At the HSE level, stannite Cu$_2$HgSnSe$_4$ ([001]–[110] shear strain: +1.5%) shows a theoretical direct gap E$_g$,dir of 0.303 eV. Experimentally, unstrained Cu2HgSnSe4 (tetragonal, I-42m) has a band gap of 0.17 eV.

At the rev-vdW-DF2 level, Ag$_2$HgSiSTe$_3$ (No. 8) shows an electron effective mass m* of 0.12 m₀.

At the r²SCAN level, Au (No. 225) shows a lattice constant a of 4.124 Å, a ρ of 18.65 g/cm^3, an average nearest-neighbour interatomic distance of 2.916 Å and a shortest interatomic distance involving Au of 2.916 Å. In experiments on it, a = 4.08 Å (fcc) and the density is 19.3 g/cm³ (native gold).

According to PET-OMat-S (machine-learned potential), HfVNi$_2$Ge$_4$ (No. 99) has a compression modulus of 138 GPa.